Computed values

formula; symmetry; system; theory; remark; result
F6 Os1 Rb2; Fm-3m; -; r2SCAN-L; doubtful: it includes the strain energy of another functional's geometry; enthalpy of formation -2.36 eV/atom
hexagonal Ti3Sn; -; (0001) surface, 9.4 Å slab; PBEsol; -; N(E) within ~0.2 eV of E_F 1.483 states/eV per atom
Al1 Mg2 Na1 Se4; I-42m; (1 0 0) surface, 12.6 Å slab; SOGGA; -; EA 3.97 eV
Al6 Ga2 Ru1; P31m; neutral Al_Ga center, pure-element reservoirs, 27-atom supercell; TPSS; doubtful: it includes the strain energy of another functional's geometry; ΔE_f 0.28 eV
Ga2Al4As5Sb; Cm; Ge substituting for As (site 2 of 5), 1 in 15; LDA; doubtful: it includes the strain energy of another functional's geometry; substitution energy E_sub 1.39 eV
Ga1 Rh1 Se3; -; neutral V_Ga center in a sheet, 20-atom supercell; PBEsol; -; "total magnetic moment per cell 0.996 μ_B; maximum local spin moment 0.192 μ_B"
BaAs2F8; C2/m; -; SevenNet-l3i5+D3(BJ) (machine-learned potential); -; mean atomic volume 14.8 Å^3/atom
Cl3 Fe1; P1; Mn_Fe center (site 1 of 2), site fraction 1/8; vdW-DF-C09; -; "computed maximum gap around the Fermi energy 0.443 eV; computed energy gap between occupied and unoccupied states 0.443 eV"
cubic ScF3; -; -; M06-SX; -; "computed maximum gap around the Fermi energy 9.882 eV; computed energy gap between occupied and unoccupied states 9.882 eV"
Bi1 Ca8 Sb5; I-4; Sn_Sb center (site 1 of 2), site fraction 1/10; AM05; -; N(E) within ~0.4 eV of E_F 0.536 states/eV per atom
Nb3 Ru1; Cmcm; -; PBEsol; -; mean atomic volume 16.3 Å^3/atom
Hf5 Mo1 N6; P-62m; (10-10) surface, 13.8 Å slab; HSE06; -; work function Φ 3.81 eV
B1 Ir1; P6_3/mmc; neutral H_i center, 32-atom cell, Ir-rich growth conditions; r2SCAN; -; ΔE_f 2.28 eV
Ba1 Ir1 S2; Cmcm; -; HSE06; doubtful: it includes the strain energy of another functional's geometry; enthalpy of formation -1.25 eV/atom
Al4 Cu3 Pt1; Im-3m; -; MS-PBEl; -; "reflectance R at λ = 589 nm 68.05 %; n(589 nm) 3.022; imaginary refractive index (589 nm) 4.654; n(193 nm) 1.502; imaginary refractive index (193 nm) 2.027"
Hf9Ta2NbO3; P-3m1; -; r2SCAN; -; N(E) within ~0.4 eV of E_F 0.540 states/eV per atom